Formula; Symmetry; Functional; Volume per atom [Å3/atom]
monoclinic LaSeS; C2/m, monoclinic; DFT (r2SCAN); 28.1
cubic MoAlBa₂O₆; Fm-3m, cubic; DFT (r2SCAN); 12.4
orthorhombic IrTeCl; Pmmn, orthorhombic; r2SCAN+rVV10; 23.5
Rb2LiTlF6; Fm-3m; DFT (r2SCAN); 15.3
CuVF7; P-1; r2SCAN+U; 13.2
tetragonal GaSBr; P4₂, tetragonal; DFT (PBE); 34.9
Pd2Be6B; Fm-3m; DFT (r2SCAN); 9.5
orthorhombic PbTa₄As₃; Pmm2, orthorhombic; DFT (r2SCAN); 18.7